Simulation summary

DFT (LDA) run on TiCoSi (space group P4/nmm) finished: N(E) within ~0.4 eV of E_F = 0.760 states/eV per atom
SG4 run on VRh (space group Cmmm) finished: N(E) within ~0.4 eV of E_F = 0.925 states/eV per atom
BEEF-vdW run on A15 Nb₃Pt, Pt-site W (W_{Pt}), 1/8 substitution finished: N(E) within ~0.4 eV of E_F = 1.014 states/eV per atom
DFT-r2SCAN run on auricupride (AuCu₃), Cu-site Nb (Nb_{Cu}), 1/24 substitution finished: N(E) within ~0.4 eV of E_F = 0.385 states/eV per atom
DFT-HSE06 run on PdAuAgIn (space group I4̄m2) finished: N(E) within ~0.4 eV of E_F = 0.294 states/eV per atom
r2SCAN+SOC run on ZrTa2Si2 (space group P4/mbm), Ti substituting for Zr, 1 in 6 finished: N(E) within ~0.4 eV of E_F = 0.292 states/eV per atom
DFT-r2SCAN run on VPt₃SSe₇ (space group Pm), neutral Se vacancy (Vac_{Se}) (site 6 of 7), periodic cell with 24 atoms finished: N(E) within ~0.4 eV of E_F = 0.251 states/eV per atom, electron spin polarization in an energy window around E_F = 30.42 %, net spin magnetic moment per cell = 2.574 Bohr magnetons, largest local magnetic moment (spin contribution) = 1.448 Bohr magnetons
DFT-r2SCAN run on YPt₂Cu (space group P4/mmm), Pt-site Fe (Fe_{Pt}), 1/16 substitution finished: N(E) within ~0.4 eV of E_F = 0.192 states/eV per atom, electron spin polarization in an energy window around E_F = -7.74 %, net spin magnetic moment per cell = 2.096 Bohr magnetons, largest local magnetic moment (spin contribution) = 2.784 Bohr magnetons
DFT-r2SCAN run on Ga₃AlN₃As (space group Pm), Ga-site In (In_{Ga}) (site 4 of 6), 1/12 substitution finished: N(E) within ~0.4 eV of E_F = 0.043 states/eV per atom
DFT-HSE06 run on AgSn₅ (space group Fmmm), neutral Sn vacancy (V_{Sn}) (13-fold site), periodic cell with 24 atoms finished: N(E) within ~0.4 eV of E_F = 0.398 states/eV per atom
r2SCAN-L run on Zr₅Ru (space group P4/mmm), neutral Ru vacancy (V_{Ru}), periodic cell with 24 atoms (remark: doubtful: the average over energy may be far from the value at the Fermi level itself, and can even change the other way) finished: N(E) within ~0.4 eV of E_F = 1.189 states/eV per atom
DFT-r2SCAN run on PtAl4Si (space group R-3m), neutral Pt vacancy, 24-atom cell finished: N(E) within ~0.4 eV of E_F = 0.294 states/eV per atom
GAM run on Fe₂Pd₈Al (space group C2/m) finished: N(E) within ~0.4 eV of E_F = 0.698 states/eV per atom, electron spin polarization in an energy window around E_F = -53.97 %, largest local magnetic moment (spin contribution) = 3.360 Bohr magnetons
DFT-PBEsol run on α-Ti (space group P6₃/mmc), Ir substitutional (Ir_{Ti}), 1/36 substitution finished: N(E) within ~0.4 eV of E_F = 1.330 states/eV per atom
SG4 run on Mg2Pt5Sb (space group Pbam), Sn substituting for Sb, 1 in 4 finished: N(E) within ~0.4 eV of E_F = 0.327 states/eV per atom
OFR2 run on TlCdSb (space group Pnma), neutral antisite Cd on the Tl sublattice (Cd_{Tl}), periodic cell with 24 atoms finished: N(E) within ~0.4 eV of E_F = 0.182 states/eV per atom